First-principles data

According to r²SCAN, the (010) surface of LiAg3Ru2O6 [C2/m] (4.4 Å film) has a mean nearest-neighbour distance of 1.920 Å, a z_max − z_min of the slab's atomic positions of 4.746 Å and a closest atom–atom distance of 1.734 Å.
At the HSE03 level, a Co substitutional on Pt (site 5 of 6) in Pt6Pd4Si5 [C2] (sublattice concentration 1/12) shows a density of electronic states g(E) within roughly 0.4 eV on either side of the Fermi level of 0.285 states/eV per atom.
According to TASK, the (010) face of IrAsTe [Pca21] (18.5-Å-thick slab) has an E_vac − E_CBM of 3.96 eV.
At the HSEsol level, the (10-10) face of AuAg2In [P-3m1] (13.1-Å-thick slab) (remark: doubtful) shows a density of electronic states g(E) within roughly 0.2 eV on either side of the Fermi level of 0.248 states/eV per atom.
According to HSE06, a Tl substitutional on Hg in Ag2HgGeTe4 [I-4] (sublattice concentration 1/4) has a calculated width of the largest electronic gap close to EF of 0.249 eV and a calculated HOMO-LUMO energy gap ΔEHL of 0.000 eV.
At the PBEsol level, a Ge substitutional on Bi in K2AuBi [Cmcm] (sublattice concentration 1/8) shows a substitutional energy of 0.98 eV.
At the PBEsol level, a neutral Sc vacancy defect (3-fold site) in Sc4BiAs2 [P21/m] (supercell of 28 atoms) shows a density of electronic states g(E) within roughly 0.4 eV on either side of the Fermi level of 0.598 states/eV per atom.
At the r²SCAN level, Hf3ZrTi2S4Se8 [P1] (remark: doubtful: the cell may not be fully relaxed) shows an electron effective mass of 0.59 mₑ.
At the DD-RSH-CAM level, a Pb substitutional on Mo in hexagonal molybdenum(IV) telluride (sublattice concentration 1/8) (remark: doubtful) shows a calculated HOMO-LUMO energy gap ΔEHL of 0.084 eV.
At the PBEsol level, a neutral As vacancy defect in CaCu6As2 [P4/mmm] (pure-element reservoirs, 36-atom supercell) shows an E_form of 1.28 eV.
According to PBEsol, the (100) face of SrRuAgP [P4/nmm] (6.0-Å-thick slab) has a calculated bandgap energy of 0.00 eV.
According to LDA, an Al substitutional on Ni in Ti4NiC2 [Cmcm] (sublattice concentration 1/6) (remark: doubtful: it includes the strain energy of another functional's geometry) has a substitutional energy of 0.60 eV.